Computed values

At the HISS level, a P-for-Hf substitution in m-hafnium oxide (M$_{tot}$ = 0 μ_B at q = +1, M$_{tot}$ = 1 μ_B at q = 0, metastable state at q = +1) (remark: one charge is never the lowest (negative U); such values missed their lab check) shows a reorganisation energy λ for q = +1, starting at the q = 0 equilibrium geometry of 3.19 eV.